hybrid DFT (HSE06) predicts that CdZn2S3 (space group Cc) has a lattice thermal conductivity in its best direction at 300 K by the Boltzmann equation in HSE06 of 12.73 W/(m K). Boltzmann equation in r2SCAN+rVV10 gives chalcopyrite CdSnAs2 (space group I-42d) a mean width of the phonons, as a share of their frequency, in r2SCAN with dispersion forces at 300 K of 1.3 %. r2SCAN+rVV10 predicts that Rb<sub>2</sub>TiTeO<sub>6</sub> (space group Fm-3m) has a bulk modulus of 170 GPa. r2SCAN+rVV10 gives ZnAs2 (space group P21/c) a lattice thermal conductivity in its best direction at 300 K by the Boltzmann equation in r2SCAN of 12.85 W/(m K). DFT (r2SCAN) predicts that TaRu<sub>2</sub> (013) (space group Pnma) has a work function of 4.7 eV. DFT (r2SCAN) gives SrCe<sub>2</sub>N<sub>3</sub> (space group P6<sub>3</sub>/mmc) an energy of formation of -1.5 eV/atom. r2SCAN+rVV10 predicts that MgAu<sub>2</sub> (space group I4/mmm) has a density of 13.39 g/cm³, an energy above competing phases of 12 meV/atom, a cohesive energy of 3.59 eV/atom and a states at Fermi level of 0.29 per eV per atom. DFT (r2SCAN) predicts that MAX-phase Ti<sub>2</sub>AlN has a mean ε2 of the transitions between bands from 800 to 2500 nm of 25.4, a mean absorption of a small sphere in water from 700 to 1350 nm of 6.0 μm² per μm³ and a mean absorption of a small sphere in water from 400 to 700 nm of 13.2 μm² per μm³. DFT (r2SCAN) predicts that Y<sub>2</sub>IrO<sub>6</sub> (11-3) (space group P2<sub>1</sub>/c) has a surface energy of 1.0 J/m2. hybrid DFT (HSE06) gives Li<sub>7</sub>TaO<sub>6</sub> (space group R3) a calculated band gap of 6.1 eV. HSE06+D3 gives BiSb<sub>2</sub>Te<sub>3</sub> (space group P-3m1) a net moment of 0.0 μB/atom. HSEsol predicts that Tl2SeCl4 (space group P4/mmm) has an energy of formation of -0.7 eV/atom.